We ran GGA-PBE on a two-dimensional crystal of HfTiSe₂Te₂ (uniaxially strained in-plane by -1.2%, normal to a shortest lattice vector) and found that its density of states within about 0.2 eV of the Fermi level is 0.259 states/eV per atom, its energy relative to the unstrained cell is 1.015 meV/atom and its uniaxial stress, positive in tension is -0.646 N/m.
We ran revPBE on WC-type MoP and found that its density of states within about 0.2 eV of the Fermi level is 0.405 states/eV per atom and its mean Fermi velocity is 6.001 10⁵ m/s.